First-principles data

rev-vdW-DF2//r²SCAN+rVV10 gives the reaction aniline → C6H7N(H)* (in which the surface's O-H bond parts, with what it took from the surface in brackets) on amorphous WO₃ with an OH density of 4.1 nm⁻², as a model of native W oxide (supercell area of 1.46 nm²) (remark: not checked against measurements; one patch of a glass that a learned potential made) a final-state energy with products adsorbed, relative to reactants at infinite separation of -1.26 eV.

RPBE//rev-vdW-DF2 gives Al(CH₃)* + H* → Al* + CH₄* on the Co(0001) surface (remark: this method puts whole depositions too far uphill) a reaction energy with each species adsorbed separately of 0.74 eV.

rev-vdW-DF2 predicts that the elementary step CH₃NCH* → CH₃N* + CH* on TiN(100) with mixed N/Ti termination (remark: not checked against measurements) has a reaction energy with each species adsorbed separately of 1.22 eV.

rev-vdW-DF2//r²SCAN+rVV10 predicts that the etch step (*Ge)2(*GeF)GeF → the surface without it + GeF2(g) (GeF2 leaving, with its neighbour's F; once the site has reacted with 1 F2) on clean Ge(100) surface in the p(2×2) buckled-dimer reconstruction (cell area 1.28 nm²) (remark: r2SCAN+rVV10 missed its lab check on desorption; for the first to leave a perfect terrace) has a reaction energy to the separated products of 2.37 eV and a desorption energy of the gaseous reaction product of 0.94 eV.

RPBE//rev-vdW-DF2 predicts that the reaction SiCl3N(CH3)2* → N(CH3)2* + SiCl3* on Si-terminated C54-TiSi2(111) (remark: not checked against measurements) has a reaction energy with each species adsorbed separately of -0.13 eV.

optB88-vdW//rev-vdW-DF2 predicts that the reaction RuO(dmbd)* → RuO* + dmbd* on Ru(10-11) (dmbd: 2,3-dimethylbutadiene) (remark: this method puts whole depositions too far uphill) has a reaction energy with each species adsorbed separately of -0.19 eV.

r²SCAN on r²SCAN+rVV10 geometries predicts that the reaction Ga-O + H2O → Ga-OH + H-O of one molecule with one Ga-O bond in amorphous Ga2O3 (at one 1.84 Å bond picked as typical, with the attacked Ga bonded to 5 O, and the leaving O to 3 Ga at angles of 99° and 129° to the bond) (remark: the same calculation in r2SCAN+rVV10 missed its lab check on reaction energies; a learned potential made the glass; other bonds change too; the search is unsure in glasses with a metal; the attacked bond doesn't fully break) has a reaction energy ΔE referenced to the isolated molecule and the bare glass, negative if favorable of -0.14 eV.

rev-vdW-DF2 gives the reaction CCHCHC* → CHCHC* + C* on Ir(211) (remark: not checked against measurements) a reaction energy with each species adsorbed separately of -0.35 eV.

RPBE//rev-vdW-DF2 predicts that the reaction TaCp(NH)(CO)* → TaCp(CO)* + NH* on N-terminated ε-TaN(10-11) (remark: this method puts whole depositions too far uphill) has a reaction energy with each species adsorbed separately of -0.63 eV.

r²SCAN+rVV10//rev-vdW-DF2 predicts that the reaction Si3H8* → SiH3SiH2* + SiH3* on Si-terminated tetragonal MoSi2(112) precovered with 16.9 Si per nm² (A = 1.24 nm²) (remark: not checked against measurements; the surface itself rearranges; the layer rearranges into a lower form than its reference; the layer has a lower arrangement that the search missed) has a reaction energy with each species adsorbed separately of -1.62 eV.

RPBE//rev-vdW-DF2 predicts that SiHF(a) → SiH(a) + F(a) on the Si-terminated (111) face of NiSi₂ (remark: not checked against measurements) has a reaction energy with each species adsorbed separately of -0.23 eV.

r²SCAN+rVV10 gives the reaction Mo(CO)6 → Mo(CO)5* + CO at a full inhibitor layer of butylamine (bound by BuNH2 + OH* → C4H10N* + H2O; 3.6 per nm²) on amorphous Al₂O₃ with 7.2 OH/nm² (supercell area of 1.11 nm²) (remark: not checked against measurements; one patch of a glass that a learned potential made; the slab has a lower form) a final-state energy with products adsorbed, relative to reactants at infinite separation of 0.66 eV.

optB88-vdW//r²SCAN+rVV10 gives the reaction Mo(NMe2)4 → Mo(NMe2)3* + NMe2* (Mo(NMe2)4 = tetrakis(dimethylamido)molybdenum) at a full inhibitor layer of aniline (bound by aniline → C6H6N* + ½ H2; 2.0 per nm²) on pristine W(110) (supercell area of 1.48 nm²) (remark: not checked against measurements; a product has no bond to the surface, and might desorb) a final-state energy with products adsorbed, relative to reactants at infinite separation of -0.05 eV.

r²SCAN+rVV10//rev-vdW-DF2 gives Cl transfer from adsorbed Al(acac)Cl to the Al/Ni-terminated NiAl(110) surface to leave adsorbed Al(acac) (acac: acetylacetonate) (remark: this method puts whole depositions too far uphill) a reaction energy with each species adsorbed separately of 0.55 eV.

rev-vdW-DF2 predicts that the reaction Co(CH2CHCH2)* → Co* + CH2CHCH2* on Co/Si-terminated CoSi(100) precovered with 15.4 Si per nm² (A = 1.17 nm²) (remark: this method puts whole depositions too far uphill; the surface itself rearranges; the layer rearranges into a higher form than its reference, and a lower one may exist) has a reaction energy with each species adsorbed separately of -1.26 eV.

r²SCAN+rVV10//rev-vdW-DF2 predicts that CH₂NH* → CH₂N* + H* on Rh(111) (remark: not checked against measurements; the slab's lower magnetic state isn't used) has a reaction energy with each species adsorbed separately of -0.28 eV.

HSE06-D3(BJ)//r²SCAN+rVV10 predicts that the reaction Hf(NMe2)3* → Hf(NMe2)2* + NMe2* (further dissociation; following Hf(NMe2)4 → Hf(NMe2)3* + NMe2*; the grafted Hf is bonded to two O of the surface) on bare amorphous InGaZnO4 (surface supercell of 1.16 nm²) (remark: not checked against measurements; one patch of a glass that a learned potential made; the initial surface has a lower form) has a ΔE_r (product at best site found) of -1.23 eV.

RPBE//rev-vdW-DF2 gives SiHI₃(a) → SiI₃(a) + H(a) on the Si-terminated (10-12) face of NbSi₂ (remark: not checked against measurements; an adsorbate has partly split) a reaction energy with each species adsorbed separately of -0.64 eV.

RPBE//r²SCAN+rVV10 predicts that the etch step *ReBr + *Br → ReBr2(g) (the Re is an adatom, and takes Br from the terrace) on Re(0001) with 1.0 Br/nm² on the terrace (cell area 1.05 nm²) (remark: not checked against measurements) has a ΔE_rxn before desorption of the products of 0.33 eV.

r²SCAN on r²SCAN+rVV10 geometries gives the reaction Si-H + H2O → Si-OH + H2 of one molecule with one Si-H bond in hydrogenated amorphous silicon carbonitride (SiCN:H) with 21% H (modelled as Si46N32C26H28) (at one 1.49 Å bond picked for a low transition state, with the attacked Si bonded to 1 H, 1 N and 2 C, and the leaving H to 1 Si) (remark: the same calculation in r2SCAN+rVV10 missed its lab check on reaction energies; the glass is a bond-switching model; this glass's gap and easiest reactions may be those of defects) an energy change on reaction (starting from the free gas and the empty glass, by-product lost to the gas phase, negative if energetically favoured) of -0.94 eV.

RPBE//rev-vdW-DF2 predicts that Al(CH₃)₃* + TiF₄* -> Al(CH₃)₃F* + TiF₃* on γ-TiAl(110) with Al termination (remark: this method puts whole depositions too far uphill; may include the slab's own magnetism) has a reaction energy with each species adsorbed separately of 0.39 eV.

rev-vdW-DF2//r²SCAN+rVV10 predicts that the reaction [C2H5O]* + RuCp2 → C5H5* + [C2H5O]Ru(C5H5) (RuCp2 = bis(cyclopentadienyl)ruthenium) at a full inhibitor layer of ethanol (bound by EtOH → C2H5O* + ½ H2; 4.7 per nm²), less one molecule per cell, on bare Cu(111) (1.48 nm² cell) (remark: not checked against measurements) has a ΔE_rxn (separated reactants → separated products) of 1.97 eV.

RPBE//rev-vdW-DF2 predicts that the surface reaction CHOH* → HCO* + H* on the Si-terminated IrSi(011) surface (axes b < a < c) (remark: not checked against measurements) has a reaction energy with each species adsorbed separately of -0.66 eV.

HSE06-D3(BJ)//r²SCAN+rVV10 predicts that the reaction SiH2Cl* → SiH2* + Cl* (decomposition of an adsorbed fragment; the group's Cl moves to a surface Si atom that is three or more bonds from its site, and its Si atom bonds to a surface Si atom that is two bonds from its site) at the two atoms of one dimer (Si-SiH2Cl and Si-Cl) on otherwise clean Si(001)-2×1 in which one Ge atom sits in the nearest like top site that has no bond to the site (surface supercell of 2.36 nm²) (remark: not checked against measurements) has a ΔE_r (product at best site found) of -0.88 eV.